We ran r2SCAN on tetragonal AsCaPt(101) (I41md) (Ca-terminated, with Pt, As, Ca and Pt beneath) and found that its work function is 4.1 eV.

We ran r2SCAN on tetragonal Cu2Ge2La(101) (I4/mmm) (Cu-terminated, with Ge beneath) and found that its work function is 4.8 eV.

When tetragonal Al3C4Y5(210) (P4/mbm) (terminated by Al (out of AlC), with Y2Al (out of Y3Al), C (out of AlC) and C beneath) is calculated with r2SCAN, the work function is 3.6 eV.

We ran r2SCAN on the (11-2) surface of ScTi5N4 (C2/m) (ending in ScTi5N4 over ScTi5N4) and found that its work function is 3.2 eV.

We ran r2SCAN on the (211) surface of MoAl12 (Im-3) (ending in half a plane of Al over Al) and found that its work function is 4.2 eV.

When cubic AlAu2Zr3(100) (Fd-3m) (Zr-terminated, with 2 Au beneath) is calculated with r2SCAN, the work function is 4.0 eV.

We ran r2SCAN on trigonal Co2Ga2Ge(01-11) (P-3m1) (Ga-terminated, with Co beneath) and found that its work function is 4.6 eV.

When the (100) surface of Ru2CrSn (Fm-3m) (ending in half a plane of Ru over CrSn) is calculated with r2SCAN, the work function is 3.7 eV.